monoclinic La2LiO6Ru (C2/m, monoclinic); HLE16; magnetic moment 0.30 μB per atom
rhombohedral AlCr2LuO6 (R3, rhombohedral); PBEsol; magnetic moment 0.60 μB per atom
Mn2AlSi (I4/mmm), spins alternating (100) planes; r2SCAN; magnetic moment 0.00 μB per atom
monoclinic CoFe10Pd (C2/m, monoclinic), uniaxially strained by +2% along [010]; r2SCAN; magnetic moment 2.49 μB per atom
NpO2 (Fm-3m); LDA (VWN); magnetic moment 1.00 μB per atom
VSnS2Se2 (Pm), +1.5% biaxial strain in the (100) plane; rev-vdW-DF2; magnetic moment 0.10 μB per atom
orthorhombic NbO7ScTi2 (Cmcm, orthorhombic), constrained to the Lu2ScNbO7 lattice; optPBE-vdW; magnetic moment 0.18 μB per atom
Ti5TaCo6 (Cmmm); BEEF-vdW; magnetic moment 0.52 μB per atom
L12 TiCo3 (Pm-3m), +3% biaxial strain in the (110) plane; LDA; magnetic moment 0.09 μB per atom
orthorhombic Co4Ir2MoTa (Amm2, orthorhombic); AM05; magnetic moment 0.10 μB per atom
rhombohedral CoNb4NiW2 (R-3m, rhombohedral); PBEsol; magnetic moment 0.09 μB per atom
trigonal Mo2Se2Te4V (P3m1, trigonal); SCAN+rVV10; magnetic moment 0.12 μB per atom
hexagonal Al2CCr4Si (P-6m2, hexagonal), 6 GPa; LDA; magnetic moment 0.00 μB per atom
orthorhombic CoCu3Ni2Pt2 (Pmmm, orthorhombic); r2SCAN; magnetic moment 0.50 μB per atom
tetragonal Ce2Ir3PdSi4 (P-4m2, tetragonal), 10 GPa; HSE06; magnetic moment 0.18 μB per atom
rhombohedral CoMnO6Y2 (R-3, rhombohedral); PBEsol; magnetic moment 0.40 μB per atom
VBiO3 (Pm-3m); PBEsol (remark: not the ground state); magnetic moment 0.32 μB per atom
Fe2Rh5Pt (I4/mmm), -1.5% biaxial strain in the (001) plane; r2SCAN; magnetic moment 1.04 μB per atom
Mn6NiBi2 (P-62m), -3% biaxial strain in the (10-10) plane; HSE03; magnetic moment 0.04 μB per atom
cubic BiPtTb (F-43m, cubic), constrained to the TbPtSb lattice; HSE06; magnetic moment 2.00 μB per atom
weberite-type Gd3NbO7 (C2221, orthorhombic); r2SCAN; magnetic moment 1.91 μB per atom
Mg2Mn2S3Te (Cm), spins up-up-down; PBE0; magnetic moment 0.42 μB per atom
NpB2Si (R-3m); PBEsol+SOC; magnetic moment 0.72 μB per atom
orthorhombic Co5Ti3 (Cmmm, orthorhombic), ε = +1% along [001], all other strain components zero; BEEF-vdW; magnetic moment 0.11 μB per atom